SCAN gives Ni2PtPd (space group P4/mmm) a calculated bandgap energy of 0.0 eV. r²SCAN gives GeSi5 (space group I-4m2) a calculated bandgap energy of 0.7 eV.